DFT results

| formula | space group | theory | real part of the dielectric constant at a wavelength of 633 nm | ε2 at 633 nm |
|---|---|---|---|---|
| CuFe2MnN | P4/mmm, No. 123 | r²SCAN | 4.0 | 19 |
| Ge2LaNi | Cmcm, No. 63 | r²SCAN | 2.7 | 16 |
| Ti2Pd3Ag | P4mm | r²SCAN | 11 | 19 |
| MgNi4Sc | F-43m, No. 216 | r²SCAN | -11 | 15 |
| Al2NiSc | Cmcm, No. 63 | r²SCAN | -2.3 | 19 |
| LiRu3Y4 | P4/mmm, No. 123 | r²SCAN | -1.2 | 18 |
| ordered Ba0.5Ca0.5CuZn | P-3m1, No. 164 | r²SCAN | -9.6 | 12 |
| PdS8Ti4 | F-43m, No. 216 | r²SCAN | 3.5 | 9.7 |
| CaCu4Sc2Si4 | Immm, No. 71 | r²SCAN | 9.3 | 18 |
| SrYPd2Ga2 | P-3m1 | r²SCAN | -6.1 | 8.0 |
| Ge3Sc2Zn2 | C2/m, No. 12 | r²SCAN | 2.9 | 21 |
| Mo2Pd5Pt5 | C2/m | r²SCAN | -14 | 47 |
| HoCuP2 | P4/nmm | r²SCAN | 3.0 | 11 |
| Y4Ir4Ga | C2/m | r²SCAN | -0.58 | 19 |
| Cr3GaNb2 | R-3m, No. 166 | r²SCAN | 2.3 | 32 |
| AlCoIrZn | F-43m, No. 216 | r²SCAN | -7.9 | 24 |